DFT results

Formula & Symmetry & Functional & Remark & Mixing energy relative to PbSnSeTe and PbZnSeTe in the P2/m structure [meV per atom] \\
\hline
Pb4ZnSn3Se4Te4 & C2/m & r2SCAN & doubtful: the cell and its end members may not have kept one structure & 20.99 \\